Computed values

crystal	space group	case	functional	calculated smallest direct gap [eV]
Ag1 Au3 Hg4 S4	P-1, No. 2	+3% (100) biaxial strain, out-of-plane dimension fixed	PBEsol	0.377